First-principles data

Compound, Method, Remark, Result
the Σ15 (5-12)[11-2] symmetric tilt grain boundary in fcc Al, RPBE, the same calculation in r2SCAN missed its lab check, grain boundary formation energy 0.466 J/m²
the Σ13 (320)[001] symmetric tilt grain boundary in bcc Mo, r2SCAN, this method missed its lab check, GBE 1.925 J/m²; area-normalised excess volume 0.20 angstrom
(101̄5)[12̄10] symmetric tilt grain boundary of hcp Ru, r2SCAN, this method missed its lab check, GBE 1.834 J/m²; area-normalised excess volume 0.25 angstrom
Σ49 (853)[-111] symmetric tilt grain boundary in fcc Cu, PBEsol, the same calculation in r2SCAN missed its lab check, grain boundary formation energy 1.010 J/m²